Calculated properties

In at the Σ7 (321)[-111] symmetric tilt grain boundary in bcc Mo, one solute atom per 0.93 nm² by r²SCAN (remark: not checked against measurements) -> free surface segregation energy E$_{seg}$ (bulk Mo substitutional reference, most stable site on either fracture surface, exothermic negative) -2.48 eV
Ge at the coincidence interface of Mo(110) with N-terminated TiN(111), one solute atom per 0.98 nm², matched at 14:13 surface cells, rotated by 0.8°, TiN strained by 0.2% and -2.7% by r²SCAN (remark: not checked against measurements; an idealized interface, with no sites tried inside the TiN; the fracture surfaces are metastable) -> surface segregation energy, substitutional solute in bulk Mo to the Mo fracture surface, negative if bound -2.16 eV